Simulation summary

| Crystal | Space group | System | Functional | Remark | Result |
|---|---|---|---|---|---|
| Al2PSb | Pmc21 | - | MACE-MPA-0 (machine-learned potential) | - | volume 24.8 Å³/atom |
| β-HgS | - | (001) in-plane biaxial strain of +3%, no out-of-plane cell relaxation | DFT-PBEsol | - | energy relative to the unstrained cell 16.37 meV/atom; mean in-plane stress, positive in tension 3.270 GPa |
| ordered Ta0.25Nb0.75C | I4/mmm | - | WC | doubtful: it includes the strain energy of another functional's geometry | energy of formation -0.66 eV/atom |
| MgLu3O | Pm-3m | - | hybrid DFT (HSE06) | - | Poisson's ratio (Hill average) 0.212; longitudinal speed of sound in a polycrystal 4.065 km/s; transverse speed of sound in a polycrystal 2.456 km/s; elastic Debye temperature 292.7 K |
| half-Heusler ZrPtSn | - | ε_[001] = -3%, uniaxial | DFT (r2SCAN) | - | density 10.47 g/cm³; mean distance to the nearest neighbour 2.754 Å; shortest distance from Zr to its first shell of neighbours 2.754 Å; longest distance from Zr to its first shell of neighbours 2.754 Å; mean transverse strain 0.977 % |
| SnSiGe2 | Pmm2 | - | SCAN+rVV10 | - | volume 24.6 Å³/atom |
| Pb2SnS3 | Pmmn | - | rev-vdW-DF2 | - | energy of formation -0.65 eV/atom |
| MgGa2GeN4 | I-42m | ε_[001] = -0.5%, uniaxial | DFT-PBEsol | - | lowest optical phonon at the zone centre (negative if imaginary) 201.9 cm⁻¹ |